Simulation summary

## monoclinic AlNbO4 [C2/c], (010) facet, 10.1-Å-thick slab
DFT-PBEsol results
surface energy σ: 1.7 J/m^2

## hexagonal Ti4AuAsN2 [P-6m2], (11-20) facet, 6.1-Å-thick slab
DFT (r2SCAN) results
surface energy σ: 1.8 J/m^2

## HfGe2 [P6222], (0001) surface, 7.0 Å film
hybrid DFT (HSE06) results
remark: doubtful: it includes the strain energy of another functional's geometry
surface energy σ: 1.7 J/m^2

## tetragonal AgZnVO4 [I-4], (100) facet, 5.1-Å-thick slab
hybrid DFT (HSE06) results
surface energy σ: 0.4 J/m^2